Simulation summary

When the dissociation of adsorbed CH3C(O)CHC(CH2)O into adsorbed CH2C(O)CHC(CH2)O and H on Ni/Si-terminated NiSi(010) (b < a < c setting) is calculated with optB88-vdW//rev-vdW-DF2 (remark: not checked against measurements), the reaction energy at infinite separation of the adsorbed species is 0.03 eV.

We ran optB88-vdW//rev-vdW-DF2 on the reaction Si2H6* → 2 SiH3* on Si-terminated tetragonal MoSi2(112) precovered with 12.1 O per nm² (1.24 nm² cell) (remark: not checked against measurements; the surface itself rearranges; the layer has a lower arrangement that the search missed; may include a further rebuilding of the surface) and found that its reaction energy at infinite separation of the adsorbed species is 0.55 eV.